Task: estimate the DFT (PBE) result for SiGe₃C₄ (space group Pm-3m) (remark: doubtful: the cell and its end members may not have kept one structure).
Answer: energy of mixing from GeC and SiC in the Fm-3m structure 52.94 meV/atom

Q: What does r2SCAN+rVV10 give for SiGeC2 (space group P4/mmm) (remark: doubtful)?
A: The energy of mixing from GeC and SiC in the Fm-3m structure is 87.01 meV/atom.